Simulation summary

GdIrI6 (space group C2) / r2SCAN+rVV10 / volume 37.6 Å³/atom
monoclinic Pt1 Sb1 Sn1 (space group P2/m) / DFT-r2SCAN / volume 23.7 Å³/atom
orthorhombic Pt1 Rh2 Sb1 (space group Immm) / DFT-r2SCAN / volume 15.7 Å³/atom
triclinic C14H10BrF3O4 (space group P-1) / r2SCAN+rVV10 / volume 10.3 Å³/atom